According to r²SCAN, Li3MgNi4O8 in No. 166 has a shear modulus of 84 GPa and a Young's modulus of 215 GPa. At the GGA-PBEsol level, Ni3RhGa4 in No. 123 shows a shear modulus of 58 GPa and a Young's modulus of 156 GPa. At the r²SCAN level, Ti3Sb in Pm-3n shows a shear modulus of 64 GPa and a Young's modulus of 164 GPa. According to r²SCAN, CaRuO4 in P-1 has a shear modulus of 40 GPa and a Young's modulus of 104 GPa. According to r²SCAN+rVV10, LiMgAlF6 in No. 150 has a shear modulus of 52 GPa and a Young's modulus of 130 GPa. At the DFT-LDA level, Nb5Se8 in No. 12 shows a shear modulus of 46 GPa and a Young's modulus of 115 GPa. According to r²SCAN, Ca2P6O17 in No. 4 has a shear modulus of 28 GPa and a Young's modulus of 70 GPa. At the r²SCAN level, CaPtSn in Pnma shows a shear modulus of 32 GPa and a Young's modulus of 85 GPa. According to r²SCAN, cristobalite-type BPO4 in I-4 has a shear modulus of 66 GPa and a Young's modulus of 148 GPa. According to r²SCAN+rVV10, eulytite (bismuth orthosilicate) has a shear modulus of 58 GPa and a Young's modulus of 137 GPa. According to r²SCAN, V4SiC2 in No. 63 has a shear modulus of 127 GPa and a Young's modulus of 324 GPa. At the r²SCAN level, RbLiCdSe2 in No. 119 shows a shear modulus of 13 GPa and a Young's modulus of 34 GPa. According to GGA-PBEsol, In4Bi3As in No. 215 has a shear modulus of 15 GPa and a Young's modulus of 40 GPa. At the r²SCAN level, CaSc4Ge3O13 in No. 173 shows a shear modulus of 51 GPa and a Young's modulus of 132 GPa. According to r²SCAN+rVV10, KInTe2 in No. 140 has a shear modulus of 14 GPa and a Young's modulus of 34 GPa. According to r²SCAN, FeZn in No. 123 has a shear modulus of 55 GPa and a Young's modulus of 147 GPa.